First-principles data

Formula; Space group; Functional; Result
CuInZrSe3; #63; r2SCAN; "average partial charge on copper by Bader partitioning 0.32 e; average partial charge on indium by Bader partitioning 0.72 e; average partial charge on zirconium by Bader partitioning 1.99 e; average partial charge on selenium by Bader partitioning -1.01 e"
CrNiRuAl; F-43m; r2SCAN; "average partial charge on chromium by Bader partitioning 0.81 e; average partial charge on nickel by Bader partitioning -0.83 e; average partial charge on ruthenium by Bader partitioning -1.87 e; average partial charge on aluminum by Bader partitioning 1.89 e"
Y7Ir2Bi2; #44; r2SCAN; "average partial charge on yttrium by Bader partitioning 1.45 e; average partial charge on iridium by Bader partitioning -3.14 e; average partial charge on bismuth by Bader partitioning -1.93 e"
MnAl2AsO8; Cmmm; r2SCAN+U; "average partial charge on manganese by Bader partitioning 2.08 e; average partial charge on aluminum by Bader partitioning 2.60 e; average partial charge on arsenic by Bader partitioning 2.94 e; average partial charge on oxygen by Bader partitioning -1.28 e"
CaGeSi; #166; r2SCAN; "average partial charge on calcium by Bader partitioning 1.37 e; average partial charge on germanium by Bader partitioning -0.85 e; average partial charge on silicon by Bader partitioning -0.52 e"
Ca3Mg7Sn4; #12; r2SCAN; "average partial charge on calcium by Bader partitioning 1.36 e; average partial charge on magnesium by Bader partitioning 1.11 e; average partial charge on tin by Bader partitioning -2.96 e"
Pt2GaSn; #11; r2SCAN; "average partial charge on platinum by Bader partitioning -0.87 e; average partial charge on gallium by Bader partitioning 0.78 e; average partial charge on tin by Bader partitioning 0.95 e"
Ga5Sn; #65; r2SCAN; "average partial charge on gallium by Bader partitioning -0.01 e; average partial charge on tin by Bader partitioning 0.03 e"
Sr3La4Se8; #12; r2SCAN+rVV10; "average partial charge on strontium by Bader partitioning 1.46 e; average partial charge on lanthanum by Bader partitioning 1.72 e; average partial charge on selenium by Bader partitioning -1.41 e"
LaRhSe3; #62; r2SCAN; "average partial charge on lanthanum by Bader partitioning 1.83 e; average partial charge on rhodium by Bader partitioning 0.33 e; average partial charge on selenium by Bader partitioning -0.72 e"
V4Mn3Co; Pmmm; r2SCAN; "average partial charge on vanadium by Bader partitioning 0.72 e; average partial charge on manganese by Bader partitioning -0.64 e; average partial charge on cobalt by Bader partitioning -0.97 e"
Cs2PuBr2Cl4; I4/mmm; r2SCAN+U; "average partial charge on cesium by Bader partitioning 0.89 e; average partial charge on plutonium by Bader partitioning 2.21 e; average partial charge on bromine by Bader partitioning -0.63 e; average partial charge on chlorine by Bader partitioning -0.68 e"